DFT results

formula & space group & system & theory & result \\
\hline
Fe2AlGe & Fm-3m & substitutional Si impurity at the Ge site (Si_Ge), 1 in every 8 substituted & DFT (PBEsol) & DOS within ~0.4 eV of E_F 0.861 states/eV per atom; maximum site-projected spin moment 0.000 μB \\
Sc3Pd12Sb & P4/mmm & neutral Sb-on-Pd antisite (site 2 of 5), 32-atom cell & DFT (PBEsol) & DOS within ~0.4 eV of E_F 0.522 states/eV per atom \\
Nb4MoCN4 & P3m1 & Hf substituting for Nb (site 2 of 4), 1 in 16 & r2SCAN meta-GGA & DOS within ~0.4 eV of E_F 0.213 states/eV per atom \\
La3In3Ga & P-1 & neutral missing Ga atom (V_Ga), cell size N_atoms = 28 & DFT (PBEsol) & DOS within ~0.4 eV of E_F 0.998 states/eV per atom \\
Ta2MoSi2C5 & P3m1 & Nb substituting for Ta (site 1 of 2), 12.5% Nb & DFT (PBEsol) & DOS within ~0.4 eV of E_F 0.436 states/eV per atom \\
Ca2Pt3AlGe4 & P-4m2 & neutral Ge interstitial (Ge_i), cell size N_atoms = 30 & r2SCAN meta-GGA & DOS within ~0.4 eV of E_F 0.343 states/eV per atom \\
Pd3CoPtNi7 & Pmm2 & - & DFT (PBEsol) & DOS within ~0.4 eV of E_F 1.424 states/eV per atom; spin polarization near E_F -61.66 %; maximum site-projected spin moment 1.912 μB \\
Pt2ZnGa2 & P-3m1 & - & MS-PBEl & DOS within ~0.4 eV of E_F 0.296 states/eV per atom \\
Y3Lu3Ru4Ni2 & I4/mmm & - & DFT-LDA & DOS within ~0.4 eV of E_F 0.583 states/eV per atom \\
Sr2NiZn3Ga4 & C222 & Pb substituting for Ga (site 1 of 3), 1 in 12 & DFT (PBEsol) & DOS within ~0.4 eV of E_F 0.474 states/eV per atom \\
Ba2CuGeSi2 & Fmmm & neutral Ge-on-Si antisite, 24-atom cell & DFT (PBEsol) & DOS within ~0.4 eV of E_F 0.390 states/eV per atom \\
Ti2TaMo2 & R-3m & neutral Ta antisite on the Ti site (Ta_Ti), cell size N_atoms = 35 & r²SCAN+rVV10 & DOS within ~0.4 eV of E_F 1.024 states/eV per atom \\